rev-vdW-DF2 predicts that the reaction Mo((CH3)3CN)2(N(CH3)2)(NH2)* → Mo((CH3)3CN)2(N(CH3)2)(NH)* + H* on Mo/N-terminated β-Mo2N(001) (remark: the program warned about an electronic state) has a length of the breaking N-H bond in the transition state of 1.49 Å, a ν‡ (magnitude of the imaginary frequency, fixed slab) of 1380 cm^-1, a Bader charge on the adsorbate in the transition state (net) of -1.57 e and a zero-point energy contribution to the forward activation barrier of -0.22 eV.